Calculated properties

Q: What does rev-vdW-DF2 give for Cl-precovered Ru(0001) (5.9 Cl per nm²) with adsorbed CH3 (supercell area of 1.02 nm²)?
A: The minimum adsorbate–surface C–Ru distance is 2.14 Å and the C–H bond length in the adsorbate is 1.10 Å.